First-principles data

crystal, symmetry, case, method, remark, ionization potential (IP) [eV]
NbScO₄(010) slab, C2/c, 10.5 Å thick layer, vdW-DF2, "doubtful: the cells may differ in a second way, such as a distortion that only some of them made, so their differences needn't come from the stated change", 6.8